{"compound": "GeSi7", "space_group": "P3m1", "method": "PBEsol on HSE06 bands + SOC", "directionally averaged electron mobility at room temperature [cm2/V·s]": 599.6, "μn (⊥ c, T = 300 K) [cm2/V·s]": 825.6, "c-axis electron mobility at room temperature [cm2/V·s]": 147.7, "300 K electron mobility averaged within the strain plane [cm2/V·s]": 486.6, "electron mobility perpendicular to the strained plane at room temperature [cm2/V·s]": 825.6, "c-axis hole mobility at room temperature [cm2/V·s]": 1170}
{"compound": "Zn2GeSiN4", "space_group": "I-42m", "system": "-1% [001] uniaxial strain", "method": "PBEsol on HSE06 bands + SOC", "directionally averaged electron mobility at room temperature [cm2/V·s]": 784.8, "longitudinal electron mobility (parallel to stress, 300 K) [cm2/V·s]": 621.4, "mean electron mobility transverse to the applied stress at room temperature [cm2/V·s]": 866.5, "μp at room temperature (isotropic average) [cm2/V·s]": 30.13, "μh along the stress axis at room temperature [cm2/V·s]": 3.504, "300 K mobility of holes averaged over directions perpendicular to the stress [cm2/V·s]": 43.44}
{"compound": "SrCa3S4 (strontium calcium sulfide)", "space_group": "P4/mmm", "method": "PBEsol on HSE06 bands + SOC", "directionally averaged electron mobility at room temperature [cm2/V·s]": 61.89, "μn (⊥ c, T = 300 K) [cm2/V·s]": 64.06, "c-axis electron mobility at room temperature [cm2/V·s]": 57.55}
{"compound": "NaS", "space_group": "P-6m2", "method": "PBEsol on HSE06 bands + SOC", "directionally averaged electron mobility at room temperature [cm2/V·s]": 32.16, "μn (⊥ c, T = 300 K) [cm2/V·s]": 11.61, "c-axis electron mobility at room temperature [cm2/V·s]": 73.25}